- GaInZnO4 (space group R3m), lanthanum atom occupying a gallium lattice site (LaGa), chemically ordered cell with 1 × 10²⁰ neutral defects per cm³, at 300 K within the relaxation time approximation: r2SCAN + T-matrix and Boltzmann transport (remark: this method missed its lab check; the real, disordered material conducts heat much less well) mean free path below which phonons carry 50% of the heat 220 nm